## ZnTl2F4(1 0 0) surface (I4/mmm, #139), d_slab = 10.3 Å
HISS results
electron affinity (EA): 2.59 eV

## aragonite (CaCO3), (0 0 1) facet, d_slab = 7.9 Å
r2SCAN+D3(BJ) results
electron affinity (EA): 0.46 eV

## Ca3PbH2 (Cmcm), (110) surface, 20.8 Å film
HSE06 results
electron affinity (EA): 2.70 eV

## GaFrSSe(1 0 0) surface (P-1, #2), d_slab = 11.1 Å
PBEsol results
electron affinity (EA): 2.89 eV

## Al3GaP2As2(11-20) surface (P3m1, #156), d_slab = 7.9 Å
r²SCAN results
electron affinity (EA): 3.71 eV

## NbInO3 (R-3, #148), atomically thin sheet, 2-layer
HSE12 results
electron affinity (EA): 3.02 eV

## As2Se3 (P-3m1, #164), atomically thin sheet, number of layers: 1
PBEsol+D3(BJ) results
electron affinity (EA): 4.45 eV

## MgBe2Zn2S5 (R3m), (11-20) surface, 3.7 Å film
r2SCAN+D3(BJ) results
electron affinity (EA): 2.95 eV

## CsBiSTe (R3m), (11-20) surface, 13.0 Å film
sX-LDA results
electron affinity (EA): 2.51 eV

## AlGa4P3As2(11-20) surface (R3m, #160), d_slab = 5.9 Å
TM results
electron affinity (EA): 4.95 eV

## TiCdNa2O4(1 0 0) surface (I-4, #82), d_slab = 7.6 Å
HSE06 results
electron affinity (EA): 3.22 eV

## InZnPtZr, (110) slab, t ≈ 9 Å, outermost In atoms replaced with Al
r²SCAN results
electron affinity (EA): 4.35 eV

## CdHgZn2Te4 (Cm), (010) surface, 11.1 Å film
r2SCAN+D3(BJ)-ATM results
electron affinity (EA): 3.73 eV

## As2S2Se (P21/c), sheet, 1 layer
LDA results
electron affinity (EA): 3.85 eV

## MnS2 (P-3m1), sheet, 1 layer
r2SCAN+rVV10 results
electron affinity (EA): 5.44 eV

## AuYO2(10-10) surface (P6_3/mmc, #194), d_slab = 15.3 Å
PBEsol results
electron affinity (EA): 2.90 eV